Calculated properties

tantalum tungsten boride Ta2WB6 (space group R-3m) by DFT-PBEsol -> average DOS within approximately ±0.2 eV of the Fermi level 0.377 states/eV per atom